Compound & Space group & System & Theory & Remark & Result \\
\hline
Ti2AlN & #194 & F_i migration, highest saddle point for diffusion in the (001) plane, F coordinated by 3 Al and 1 Ti & r2SCAN & - & partial charge on fluorine from Bader analysis -1.05 e; Bader atomic volume of fluorine 10.2 Å^3 \\
otherwise hydrogen-terminated Si(110) surface & - & reaction Si(SiH3)4(g) → Si(SiH3)3* + SiH3* (dissociative adsorption) at two bonded surface atoms (bare Si and bare Si), cell area 1.25 nm² & transition-state theory on HSE06-D3(BJ)//r2SCAN+rVV10 with a ωB97M-V cluster correction & r2SCAN+rVV10 missed its lab check on barriers & log10 of the rate constant (s⁻¹) for reaction from the adsorbed state at 400 °C 6.3; log10 of the rate constant (s⁻¹) for reaction from the adsorbed state at 600 °C 7.7; log10 of the rate constant (s⁻¹) for reaction from the adsorbed state at 800 °C 8.6; log10 of the rate constant (s⁻¹) for reaction from the adsorbed state at 1000 °C 9.3 \\
shorted metal-ferroelectric-metal structure of Pca2_1 Hf0.5Zr0.5O2(001) with O-terminated IrO2(100) as top and bottom electrodes & - & 8 cation planes thick, ordered alloy, rutile IrO2 strained to fit the film, abrupt single-domain model, polarization counted from cubic fluorite, with 1/2 N added for each outermost cation at its top interface, polarized toward the top interface & RPBE on r2SCAN+rVV10 geometries & not checked against measurements; the reference film became distorted at an interface; includes any change in the interface's reconstruction & energy of the N-enriched interface relative to the stoichiometric one (N2 reservoir at 0 K, no corrections) 2.11 eV per N added \\
outward diffusion of N at the Ni/Si-terminated NiSi(010) surface & - & axes b < a < c, the most weakly bound atom of an adsorbed layer of 10.4 N atoms/nm² (6 per cell), with the others left on the surface, from its most stable site up to 2.15 Å deep to that on the surface & r2SCAN+rVV10 + harmonic transition-state theory on rescaled rev-vdW-DF2 geometries and vibrations & not checked against measurements; a host atom moved far off its site; metastable, as a structure with a displaced host atom lies lower; a lower route may have been missed; a lower minimum on the inner side makes the barrier from there higher; the saddle leads to a state with a displaced host atom & decimal logarithm of the rate constant k in reciprocal seconds at 200 °C 3.3; decimal logarithm of the rate constant k in reciprocal seconds at 300 °C 5.0; decimal logarithm of the rate constant k in reciprocal seconds at 400 °C 6.2 \\
ScAl & #221 & free-standing wire, 1 nm across and running along [111],, 24 atoms per unit cell, composition Al12Sc12 & r2SCAN & not checked against measurements; partly reconstructed from the ideal cut; magnetic here, unlike the bulk, perhaps spuriously & energy ΔE above the bulk crystalline phase (T = 0 K) 0.698 eV per atom; (E − E_bulk)/A at 0 K (A the nominal surface area) 1.46 J/m^2 \\
zinc oxide (ZnO) & - & complex of a Cu-on-Zn substitution and an In-on-Zn substitution, charge +1, spin 1/2, about C1 symmetry, nucleus: In with 4 O at 2.03 to 2.06 Å, part of the defect, 3.39 Å from the atom with the most spin & DD-PBE0 on HSE06 geometries & - & NQCC of ¹¹⁵In -69.3 MHz; spin density integrated over the atom's Voronoi cell 0.000 electrons \\
clean α-Al2O3(1-102) surface & - & etch step CH3Cl(g) → CH3 (on 1 O) + Cl (on 1 Al) (CH3Cl breaking its C-Cl bond), cell area 1.22 nm² & r2SCAN+rVV10 & - & change in outward dipole moment per cell from the initial surface to the adsorbed products -0.27 e Å \\
chlorinated monoclinic HfO2(-111), with 2.3 terminal Cl and 6.9 bridging Cl per nm² & - & one impact of a neutral 50 eV Ar atom, incident along the normal, aimed at a point 0.1 Å from the middle of the widest gap between the top atoms, on a line that passes 0.14 Å from O 0.6 Å below the top and 1.89 Å from Hf 0.1 Å below the top, slab at 0 K, at the moment of the greatest force on the projectile & PBEsol on r2SCAN geometries & not checked against measurements; one trajectory, not a mean & potential energy referenced to the undisturbed surface and a distant projectile 18.68 eV \\
sinoite (disilicon dinitride oxide) & - & complex of a N antisite on the O site and an O antisite on the N site, charge +1, spin 1/2, about C1 symmetry, nucleus: Si with 3 N at 1.66 to 1.70 Å and 1 O at 1.78 Å, 1.66 Å from the atom with the most spin & HSE06 & the isotropic part lacks core polarization & ²⁹Si HFC Axx (principal value of smallest magnitude) 35.6 MHz; median-magnitude eigenvalue of A(²⁹Si) 40.3 MHz; largest-magnitude principal component of A(²⁹Si) 40.4 MHz \\
(001)-oriented polar orthorhombic Hf0.5Zr0.5O2 (space group Pca2_1) between short-circuited (110)-oriented molybdenum electrodes & - & 8 cation planes thick, ordered alloy, bcc Mo strained to fit the film, single domain, polarization counted from cubic fluorite, with Sn in place of all the outermost cations at its top interface, polarized toward the top interface, at the interface that the polarization points toward & r2SCAN+rVV10 & not checked against measurements; an interface reacted & distance along the interface normal from the film's last cations to the 1st electrode layer 2.78 Å; buckling Δz of the first electrode plane 0.36 Å; electrode Bader charge (half nearest the interface) 5.81 e/nm²; average net Bader charge of the outermost O in the film -1.16 e; maximum height of the film's O atoms above its outermost cation plane 1.56 Å \\
amorphous indium zinc oxide with an atomic In:Zn ratio of 1:2 & - & 24 In atoms, pristine, quenched model 6 & r2SCAN & not checked against measurements; a learned potential made the glass & initial-state In 1s XPS shift (std. dev. over atoms) 0.17 eV; minimum initial-state In 1s binding energy shift relative to the mean -0.32 eV; max. initial-state In 1s BE shift (vs. the mean of these In atoms) 0.49 eV \\
tungsten (W) & #223 & P_i migration, p(PH3) = p(H2) = 1 bar, assuming a dilute solution and no compound formation & RPBE + harmonic transition-state theory on rescaled r2SCAN geometries and vibrations & not checked against measurements & log10 permeability in atoms/(m·s) at 100 °C -34.6; log10 permeability in atoms/(m·s) at 400 °C -8.9; log10 permeability in atoms/(m·s) at 800 °C 3.1 \\
monoclinic ZrO2 & P21/c & Tc on Zr's site, charge +2, spin 1/2, about C1 symmetry, nucleus: Zr with 7 O at 2.04 to 2.27 Å, 3.44 Å from the atom with the most spin & DD-PBE0 on HSE06 geometries & hardly checked against measurements for such a metal; the isotropic part lacks core polarization & axial hyperfine parameter b of ⁹¹Zr (defined by A∥ = a + 2b) -1.88 MHz \\
reaction Al(C2H5)3Cl* + ZrCpCl2* → Zr(C2H5)CpCl2* + Al(C2H5)2Cl* on Al-terminated D023-ZrAl3(110) & - & - & rev-vdW-DF2 & this method puts whole depositions too far uphill; a bond is so stretched that an adsorbate may be little more than its pieces & reaction energy with each species adsorbed separately -0.12 eV \\
an O vacancy holding one H in amorphous In-Sn oxide (In:Sn = 5:1) & - & charge -1, with H bonded to In at 1.89 Å, In at 2.15 Å, and 2.59 Å from the nearest O & r2SCAN & a learned potential made the glass; this method's wavenumbers just missed their lab check & harmonic ν_max of H 1292 cm^-1; Bader net charge on hydrogen -0.49 e \\
hydroxylated anatase TiO2 (001) facet with 4.7 singly coordinated OH groups per nm² & - & C atom (in C4H12NSi; bonded to 3 H and C; one of 2 alike) of the adsorbed product of the step O-H* + SiH2(NEt2)2 → O-SiH2(NEt2)* + HNEt2, 0.78 nm⁻² coverage & HSE06 ΔSCF on r2SCAN+rVV10 geometries & its lab check passed, but had no case like this; the real surface's full reconstruction is left out; the product may have lower forms & BE(C 1s) relative to E_vac of the surface prior to adsorption (single-line experimental calibration) 289.85 eV \\
a-InGaZnO (In:Ga:Zn = 2:1:2) & - & O atom (bonded to 1 In and 2 Ga at 1.83 to 2.09 Å), pristine, quenched model 5 & r2SCAN & such values missed their lab check; a learned potential made the glass & ¹⁷O NMR quadrupolar coupling parameter C_Q 5.43 MHz; EFG asymmetry parameter η 0.06 \\
a-InGaZnO (In:Ga:Zn = 1:4:1) & - & O atom (of those within 4 Å) whose 1s level changes most at an O vacancy (charge 0) & r2SCAN with a full core hole & such values missed their lab check; a learned potential made the glass; some sites may ionize in a larger cell; some sites include a lasting rearrangement of the glass & mean O K-edge threshold shift with respect to the defect-free structure at the same site, 8 sites bonded to 3 Ga -0.16 eV; shift in the O K-edge absorption threshold from that of the same atom with no defect, average of the 8 sites with bonds to 1 indium and 2 gallium atoms -0.20 eV; edge-onset shift of the O K-edge X-ray absorption, same atom with versus without the defect, mean over 3 sites bonded to 1 In, 1 Ga and 1 Zn -0.26 eV; change in centroid energy of an atom's O K-edge absorption on introducing the defect, average of 32 sites -0.05 eV; change in centroid energy of an atom's O K-edge absorption on introducing the defect, lowest of 32 sites -0.64 eV; shift of the intensity-weighted mean energy of the oxygen K-edge absorption from the same atom's defect-free value, maximum over 32 sites 0.34 eV \\
OH-terminated 4H-SiC(0001) (one OH per surface Si atom) & - & band of the Si-O stretch of OH bonded to Si (mixed with the rock of CH3 bonded to Si; 2 modes per cell) at the reacting site after the step O-H* + SiMe3(NMe2) → O-SiMe3* + HNMe2, 1.0 nm² surface cell & PBEsol & not checked against measurements; an idealized termination; the product may have lower forms & out-of-plane IR intensity per cell 36 km/mol \\
reaction Cu(P(CH3)3)(acac)* → Cu(acac)* + P(CH3)3* on Al-terminated θ-CuAl2(001) precovered with 1.6 acac per nm² & - & 1.83 nm² cell, acac: acetylacetonate & optB88-vdW//rev-vdW-DF2 & the same calculation in rev-vdW-DF2 missed its lab check on clean surfaces' barriers; the saddle has no imaginary mode on a rigid slab; the surface itself rearranges; the clean surface's value is doubtful & coverage-induced shift of the transition-state energy from its clean-surface value, both relative to the gas phase -0.08 eV \\
a-InGaZnO (In:Ga:Zn = 3:1:1) & - & In atom (bonded to 6 O; 3.41 Å from the defect) at an O vacancy holding two H (charge 0; as two H on metals; the missing O was bonded to 3 In and 1 Zn; nearest metals In at 2.1 Å, In at 2.1 Å, Zn at 2.3 Å, In at 2.5 Å and Zn at 2.9 Å) & r2SCAN & not checked against measurements; a learned potential made the glass; with the core hole its sign may differ & initial-state ΔBE(In 1s) vs. the In mean in the defect-free film -0.20 eV; change in the atom's initial-state In 1s binding energy on introducing the defect 0.02 eV \\
HfZrO4 & Pc & Mg on Hf's site next to interstitial H, polar orthorhombic phase, Hf and Zr in alternate (001) planes, charge 0, spin 1/2, about C1 symmetry, nucleus: O with 2 Zr at 2.05 to 2.14 Å and 1 Hf at 2.15 Å, 2.78 Å from the atom with the most spin & r2SCAN on HSE06 geometries & this charge is never the stable one; in a test radical the isotropic part was over 25% off the all-electron value & ¹⁷O Fermi contact term -6.12 MHz; electron–nuclear dipolar coupling constant T for ¹⁷O (A∥ = A_iso + 2T) -4.66 MHz \\
B at the Σ11 (113)[1-10] symmetric tilt grain boundary of fcc Au & - & one solute per 0.71 nm² of boundary area & RPBE & the same calculation in r2SCAN missed its lab check & minimum segregation energy over all sites, relative to an interstitial site in bulk Au (negative if bound) -0.29 eV \\
Nb substituting for one Al atom in the top layer of Al/Rh-terminated RhAl(110) & - & - & BEEF-vdW on rescaled rev-vdW-DF2 geometries & the same calculation in rev-vdW-DF2 missed its lab check on pure metals & reaction energy ΔE for host + Nb(s) → Nb-substituted host + Al(s) 1.55 eV; E_seg (vs. equivalent site 4.3 Å deep, negative when this site is preferred) -0.30 eV \\